First-principles data

With r2SCAN+U+rVV10, we obtain for CrTiF8 [Cmm2] (remark: the magnetic order is undecided) a maximum magnetic moment on an individual atom of 1.55 Bohr magnetons, a volume magnetization μ_0M of 0.20 T and an energy of the lowest non-ferromagnetic order relative to the ferromagnetic state of 0.0 meV per magnetic atom. With r2SCAN+rVV10, we obtain for Hf4S5 [Cm, #8] (no spin) an average volume per atom of 18.4 Å³ per atom. Calculations on a K3Na2SiP3(010) slab [P2_1/c, #14] with r2SCAN meta-GGA yield a surface energy per unit area of 0.26 J m-2. With r2SCAN meta-GGA, we obtain for NbGe6 [P-1, #2] a formation energy per atom of -0.03 eV/atom. Calculations on Mg2PdF6 [P-31m, #162] with r2SCAN meta-GGA yield a bulk modulus of 97 GPa. Calculations on GeAs4Te7 [P-3m1, #164] with r2SCAN+D4 yield a formation energy per atom of 0.01 eV/atom. With r2SCAN+U, we obtain for Fe3O4 [C2/m, #12] a maximum magnetic moment on an individual atom of 3.98 Bohr magnetons, a volume magnetization μ_0M of 0.08 T and an energy of the lowest non-ferromagnetic order relative to the ferromagnetic state of -166 meV per magnetic atom. Experiment gives Fe3O4 (Fd-3m) an ordered moment of 3.82 μB (single crystal, for Fe, 298 K, A (tetrahedral) site, 1.2% Ti, room temperature uncertain). Experiment gives Fe3O4 (magnetite, Fd-3m) a saturation magnetisation of 0.603 T (298 K). Calculations on ScCr3As3 [P3m1, #156] with r2SCAN+rVV10 yield a maximum magnetic moment on an individual atom of 3.03 Bohr magnetons, a volume magnetization μ_0M of 0.03 T and an absolute spin polarisation at the Fermi level of 3 %. Calculations on the (11-20) surface of millerite (NiS) [R3m] with r2SCAN meta-GGA yield a surface energy per unit area of 0.69 J m-2. With r2SCAN meta-GGA, we obtain for YCuO2 [P4/mmm, #123] a ρ_calc of 6.50 g/cm^3, a formation energy ΔE_cp relative to the most competing phases of 400 meV atom⁻¹, an atomization energy per atom of 5.64 eV/atom and an electronic density of states at the Fermi level N(E_F) of 0.22 per eV per atom. With r2SCAN meta-GGA, we obtain for Zr5B4 [P-6m2] a formation energy per atom of -0.70 eV/atom. With r2SCAN meta-GGA, we obtain for Mn2CoSi3 [Pnma, #62] a maximum magnetic moment on an individual atom of 2.63 Bohr magnetons, a volume magnetization μ_0M of 0.00 T, an absolute spin polarisation at the Fermi level of 0.00 % and an energy of the lowest non-ferromagnetic order relative to the ferromagnetic state of -18 meV per magnetic atom. Calculations on Be23Si3P14 [Pm, #6] with r2SCAN meta-GGA yield a formation energy per atom of -0.21 eV/atom. With r2SCAN+rVV10, we obtain for Pt3CTe [P2_1/c, #14] a total magnetic moment per atom of 0.00 Bohr magnetons per atom. With HSE06 hybrid DFT, we obtain for KCaAl2F9 [C2221] a calculated direct gap E_g^dir of 9.75 eV. Calculations on CO2 [Pbcn, #60] with diffusion Monte Carlo on cohesion (with LDA's fixed nodes, against r2SCAN) yield a DMC correction to the cohesive energy of -0.06 eV/atom. With r2SCAN+rVV10, we obtain for MgBeSe2 [I-42d, #122] a formation energy per atom of -1.16 eV/atom. Calculations on ZrAs2Se5 [P-3m1] with r2SCAN+rVV10 yield a formation energy per atom of -0.65 eV/atom. With r2SCAN meta-GGA, we obtain for NiCuSi2 [Pmc21] (no spin) an average volume per atom of 12.8 Å³ per atom. With r2SCAN+rVV10, we obtain for SnMo3SiN5 [P-1, #2] a formation energy per atom of -0.70 eV/atom. With r2SCAN+U, we obtain for MgVO2 [I4_1/amd, #141] a bulk modulus of 177 GPa. With r2SCAN+D4, we obtain for a rhombohedral Sb(02-21) slab (remark: perhaps lowered by a distortion) a surface energy per unit area of 0.38 J m-2. With r2SCAN+U+rVV10, we obtain for Fr4MnCl6 [I4/mmm] an elastic shear modulus of 7 GPa and a Young's modulus (Y) of 18 GPa. Calculations on PaMo3O10 [P6mm, #183] with r2SCAN+U yield a bulk modulus of 147 GPa.